PET-OMat-S (machine-learned potential) gives a neutral Ti vacancy (V_Ti) (7-fold site) in Ti4CuSi4 (C2/m, #12) (27-atom supercell, referenced to the pure elements) a defect formation enthalpy ΔHf of 3.25 eV.
HSE gives the (110) surface plane of Ag3Cu2 (P4mm, #99) (thickness t = 6.1 Å) (remark: doubtful) a WF of 4.30 eV.
HSE gives the (11-20) surface plane of La2Ni2AsP (P-6m2, #187) (thickness t = 4.1 Å) a computed Eg^dir of 0.973 eV.
GGA-PBEsol gives Pb5S3Se2 (I4/mmm, #139) a lowest ω_opt(Γ) (< 0 if imaginary) of 22.57 cm^-1.
GGA-PBEsol gives P at the N position (P_N) (site 1 of 3) in Hf3Cr2C2N3 (R3m, #160) (1-in-12 replacement) a cell parameter a of 3.174 Å, a lattice parameter c of 36.91 Å, a mean distance between the dopant and its 6 nearest neighbours of 2.410 Å and a per-atom volume change ΔV/V0 of 2.726 %.
HSE predicts that Zn at the In position (Zn_In) (next to 2 In and 10 Sr) in Sr7In3O2 (P2/m, #10) (1-in-6 replacement) (remark: doubtful: it includes the strain energy of another functional's geometry) has a ΔE_sub of 1.14 eV.
HSE gives Al at the Pt position (Al_Pt) in MoPtNi2 (Pnma, #62) (1-in-8 replacement) a N(E) within ~0.4 eV of EF of 0.501 states/eV per atom.
HSE predicts that Sr5Mg (P-62m) has a N(E) within ~0.2 eV of EF of 0.691 states/eV per atom.
r²SCAN gives the (010) surface plane of WCrO4 (Cmmm, #65) (thickness t = 6.7 Å) (remark: not the ground state) a magnetic moment per atom of 0.67 Bohr magnetons per atom.
GGA-PBEsol predicts that CdAl4Sb4Se (Cm, #8) has a volume per atom of 29.1 Å^3/atom.
HSE predicts that the (110) surface plane of Ba3Au2Ge4 (C2/m, #12) (thickness t = 8.3 Å) (remark: doubtful: it includes the strain energy of another functional's geometry) has a surface energy σ of 0.61 J/m².
LDA gives a neutral Ta vacancy (V_Ta) in TaZnAl2 (P4/mmm, #123) (32-atom supercell, referenced to the pure elements) (remark: doubtful: it includes the strain energy of another functional's geometry) a defect formation enthalpy ΔHf of -0.05 eV.